Simulation summary

* Gd3O2F4 (I4/mmm): SevenNet-0 (machine-learned potential) lowest zone-center optical phonon frequency (negative if imaginary) -35.85 cm^-1
* orthorhombic Ti3MoGa2 intermetallic (Cmmm): DFT-HSE06 lowest zone-center optical phonon frequency (negative if imaginary) 107.4 cm^-1